Computed values

compound & symmetry & functional & mean atomic volume [Å³/atom] \\
\hline
ordered Si₀.₅Ge₀.₅ & P6₃/mmc & GFN1-xTB (tight binding) & 18.6 \\
ordered Hg₀.₆₂₅Zn₀.₃₇₅S₀.₈₇₅Se₀.₁₂₅ & P3m1 & PET-MAD-S 1.6 (machine-learned potential) & 23.9 \\
TiWO₅ & I4mm & MACE-MPA-0 (machine-learned potential) & 18.0 \\
Na4RuO4 & I4/m & PBE & 13.7 \\